First-principles data

compound, symmetry, case, theory, remark, result
tetragonal Fe₄GaAl₅, P4/mmm, "(110) face, 6.2 Å slab", r2SCAN meta-GGA, -, net magnetization 0.80 μ_B/atom
tetragonal CuHg₂BS₄, I4̄, -, r2SCAN meta-GGA, -, cell parameter a 5.495 Å; unit cell dimension c 10.19 Å; mass density 6.519 g/cm3; nearest-neighbor distance averaged over all atoms 2.146 Å; minimum distance between any two atoms 1.943 Å
dreyerite (bismuth orthovanadate), -, "(100) face, 7.3 Å slab", HISS+SOC, -, "computed direct gap E_g,dir 4.662 eV"
Cu2HgGeS2Te2, Fmm2, -, r2SCAN meta-GGA, -, cell parameter a 8.285 Å; unit-cell parameter b 8.332 Å; unit cell dimension c 11.20 Å
monoclinic Hf₂TaS₅Te, Cm, -, DFT-LDA, -, density of states N(E) averaged over approximately E_F ± 0.2 eV 0.349 states/eV per atom
tetragonal Pt₂CuIn, I4/mmm, "(100) face, 8.1 Å slab", DFT (PBEsol), -, specific surface energy 1.76 J/m2
orthorhombic CsFeF₄, Pbcm, "barium dopant on a cesium site (Ba_Cs), 1 out of 4", r2SCAN meta-GGA, not the ground state, total spin magnetic moment of the cell 19 μB; largest local magnetic moment (spin contribution) 4.193 μB
tetragonal FeNi₂InC, P4/mmm, "neutral indium vacancy (V_In), 30 atoms per supercell", DFT (PBEsol), not the ground state, near-E_F spin polarization -3.93 %
barium disilicide, -, "film with its surfaces parallel to the (010) planes, about 8 Å thick, with calcium in place of the outermost barium", DFT (PBEsol), -, density of states N(E) averaged over approximately E_F ± 0.2 eV 0.403 states/eV per atom
tetragonal Ag₄Cu₃, I4mm, "(100) face, 4.2 Å slab", EAM (force field), -, specific surface energy 1.16 J/m2
tetragonal Al₂S₂Se, I4₁md, "neutral selenium antisite on the sulfur site (Se_S), vs. pure elements, 40 atoms/cell", HSE06 hybrid DFT, -, formation energy 0.40 eV
tetragonal V₂CoPd, P4/mmm, "(110) face, 7.4 Å slab", WC, -, density of states N(E) averaged over approximately E_F ± 0.2 eV 1.097 states/eV per atom
tetragonal Ga₃NP₂, I4̄m2, "neutral nitrogen antisite on the phosphorus site (N_P), vs. pure elements, 30 atoms/cell", WC, doubtful: it includes the strain energy of another functional's geometry, formation energy -0.50 eV
hexagonal Mg₃PdAl₃SnGe, P6̄, -, TPSS, -, density of states N(E) averaged over approximately E_F ± 0.4 eV 0.253 states/eV per atom
monoclinic RbHgSbSe₃, P2₁/c, "(001) face, 4.2 Å slab", HISS, -, ionization potential (IP) 5.39 eV
trigonal mercury(II) bromide, P3̄m1, "neutral bromine vacancy (V_Br), Br-rich case, periodic cell with 27 atoms", r2SCAN+D3(BJ), -, formation energy 2.67 eV
trigonal In₈Se₇S, P3m1, "neutral selenium vacancy (V_Se) (site 7 of 7), vs. pure elements, 48 atoms/cell", r2SCAN+D4, doubtful: it includes the strain energy of another functional's geometry, formation energy 2.62 eV
monoclinic V₂Co₂RhPt, Pm, -, DFT (PBEsol), doubtful: it relaxed to a cell whose proportions differ from the given one's by over 8%, density of states N(E) averaged over approximately E_F ± 0.4 eV 1.061 states/eV per atom; formation energy referenced to the Cmmm phases of V₂Rh₃Pt and V₂Co₃Pt 5.268 meV/atom
tetragonal CaYRh₂, P4/mmm, "(110) face, 7.1 Å slab", HSE03, -, density of states N(E) averaged over approximately E_F ± 0.2 eV 0.544 states/eV per atom
tetragonal RuRh₂Pt, I4/mmm, "(100) face, 9.5 Å slab", r2SCAN meta-GGA, -, WF 5.20 eV
Ti4CuBi2, I4/mcm, "(101) surface, 4.4 Å film", HSE06 hybrid DFT, -, WF 4.20 eV
orthorhombic WMoRh₂Co₄, Amm2, "rhenium dopant on a molybdenum site (Re_Mo), 1 out of 4", r2SCAN meta-GGA, -, density of states N(E) averaged over approximately E_F ± 0.4 eV 0.633 states/eV per atom; near-E_F spin polarization -1.91 %; total spin magnetic moment of the cell 15.4 μB; largest local magnetic moment (spin contribution) 1.293 μB
monoclinic Mg₂HfTi₃O₁₀, Cm, -, MACE-MPA-0 (machine-learned potential), -, bulk modulus B 148 GPa
orthorhombic Zr₂AlFe₇Au₂, Cmm2, near configuration, SevenNet-l3i5 (machine-learned potential), -, E(pair) − E(isolated defects) 0.078 eV
orthorhombic CoPTe, Pmn2₁, -, DFT (PBEsol), -, bulk modulus B 138 GPa
orthorhombic Rb₄AuBr₃, Cmmm, -, HISS, -, computed largest eigenvalue gap in the neighborhood of the Fermi level 3.946 eV; computed E_gap (HOMO-LUMO) 3.946 eV
orthorhombic Y₂SSe₂, Immm, "neutral sulfur antisite on the selenium site (S_Se), vs. pure elements, 35 atoms/cell", AM05, doubtful: it includes the strain energy of another functional's geometry, formation energy -0.24 eV
rhombohedral Ta₅Nb₃C₈, R3̄m, -, DFT (PBEsol), -, density of states N(E) averaged over approximately E_F ± 0.4 eV 0.333 states/eV per atom
orthorhombic Mg₂RhIn₃, Pmma, "neutral magnesium vacancy (V_Mg) (10-fold site), vs. pure elements, 24 atoms/cell", r2SCAN meta-GGA, -, formation energy 1.20 eV
tetragonal ScTiNi₂, P4/mmm, -, r2SCAN meta-GGA, -, ΔE_f -0.43 eV atom⁻¹
monoclinic Fe₃RuP₄, C2, -, PET-OMat-S (machine-learned potential), -, bulk modulus B 188 GPa
orthorhombic Pd₆AuZn₂, Fmmm, "(001) face, 12.0 Å slab", HSE06 hybrid DFT, -, density of states N(E) averaged over approximately E_F ± 0.2 eV 0.339 states/eV per atom